Computed values

Crystal, Symmetry, Case, Method, Work function [eV]
BiTe2, "P-3m1, #164", (11-20) surface, rev-vdW-DF2, 4.57